Calculated properties

At the PBEsol+D3 level, KBa2TlI6 (space group R3) (remark: doubtful) shows a mean electron effective mass of 1.17 electron masses.
According to r2SCAN+rVV10, K2CuF2Br2 (space group C2/m) (remark: doubtful) has a mean electron effective mass of 3.57 electron masses.
According to DFT-LDA, IBrCl2 (space group P-1, #2) (remark: doubtful) has a mean electron effective mass of 0.42 electron masses.
According to AM05, NaHSe (space group P21/m) has a mean electron effective mass of 0.27 electron masses.
At the SOGGA level, Ba2O8IBr3 (space group C2) shows a mean electron effective mass of 0.68 electron masses.
At the DFT (PBEsol) level, Sn2Na4Se3STe2 (space group P1, #1) shows a mean electron effective mass of 0.33 electron masses.
According to HISS, HgCu2SiSe2S2 (space group Fmm2, #42) has a mean electron effective mass of 0.19 electron masses.
At the HISS level, Ga2In2AsSbP2 (space group Pm, #6) shows a mean electron effective mass of 0.11 electron masses.
At the HSE06 hybrid DFT level, KRb2Cu3P2 (space group R-3m) shows a mean electron effective mass of 0.48 electron masses.
At the mTASK level, SnCeO4 (space group P4/mmm, #123) (superlattice period 1 + 1) shows a mean electron effective mass of 0.45 electron masses.
At the DFT (PBEsol) level, MgGeN2 (space group Cm, #8) shows a mean electron effective mass of 0.21 electron masses.
According to DFT (PBEsol), Ba4SbTe2Cl (space group I4/mmm) (remark: doubtful) has a mean electron effective mass of 0.36 electron masses.
At the rev-vdW-DF2 level, Bi2S2Se (space group R-3m, #166) shows a mean electron effective mass of 0.16 electron masses.
At the MVS level, SnGe3Te8 (space group P-4) shows a mean electron effective mass of 0.32 electron masses.
According to DFT (PBEsol), Rb2AuCuS2 (space group C2/m) has a mean electron effective mass of 0.33 electron masses.
According to r2SCAN+D3(BJ), B2Al2PAs3 (space group Cm) (remark: doubtful) has a mean electron effective mass of 0.26 electron masses.